DFT results

According to r2SCAN+rVV10, MnFeNi6 in Cmmm (biaxially strained by +1.5% in the (001) plane) has a magnetic moment per atom of 1.35 μB/atom.
According to PBE0@PBE, Cs2InBiBrCl5 in I4mm (-1.5% uniaxial strain along [001]) has a theoretical bandgap of 2.43 eV.
According to PET-OMat-S (machine-learned potential), CdHgSeTe in R3m (in the unit cell of MgHgSeTe) (remark: without LO-TO splitting) has a maximum zone-center phonon frequency (no LO-TO splitting) of 160 cm-1.
At the revPBE level, Ti2HfCN2 in P3m1 (remark: doubtful: it includes the strain energy of another functional's geometry) shows a formation energy from the elements of -1.35 eV per atom.
At the B3LYP level, Cd3HgS2Se2 in Pmm2 (biaxially strained by +0.75% in the (100) plane) shows a theoretical minimum vertical band gap of 1.466 eV.
According to revPBE, a freestanding sheet of ordered W0.5Mo0.5Te2 (isotropic in-plane strain of +1%) has an average DOS within approximately ±0.2 eV of the Fermi level of 0.179 states/eV per atom.
At the GGA-PBE level, Mg2GeSiN4 in I-4 (at 10 GPa) shows a theoretical minimum vertical band gap of 3.836 eV.
At the r2SCAN meta-GGA level, GeSi9 in R3m shows a formation energy from the elements of 0.00 eV per atom.
At the GGA-PBE level, W2CrO9 in Cmmm shows a mass density of 5.333 g/cm3, a mean nearest-neighbour (NN) spacing of 1.866 angstrom, an a of 7.435 angstrom, a lattice parameter b of 12.45 angstrom, a c of 3.791 angstrom and an average distance from the Cr site to its 6 nearest neighbors of 1.840 angstrom.
According to r2SCAN meta-GGA, CoRuAl2 in P4/mmm has a cell volume per atom of 12.3 Å³/atom.
At the GGA-PBEsol level, Ga2NAs in P3m1 (-2.4% biaxial strain in the (0001) plane) shows a lattice strain perpendicular to the (0001) planes of 1.270 %.
At the revPBE level, ordered Sn0.125Si0.875C in Pm (biaxially strained by +1.5% in the (001) plane) shows a direction-averaged hole mass mh (harmonic mean) of 0.674 m_0.
According to GGA-PBE, Nb3W4Mo in Cmm2 (+2% biaxial strain in the (001) plane) has an a of 3.276 angstrom, a lattice parameter b of 4.637 angstrom, a c of 18.00 angstrom, a mass density of 13.48 g/cm3, a mean nearest-neighbour (NN) spacing of 2.753 angstrom and a minimum first-shell distance around W of 2.711 angstrom.
At the r2SCAN meta-GGA level, Ag2Ta4O11 in R-3c shows a cell volume per atom of 12.2 Å³/atom.
At the GGA-PBE level, ordered PbTe0.5S0.5 in R-3m (+1% strain applied along the [11-20] axis) shows a cell volume per atom of 31.5 Å³/atom.
At the PBE+U level, Ni2Ga2O5 in P63/mmc shows a formation energy from the elements of -1.48 eV per atom.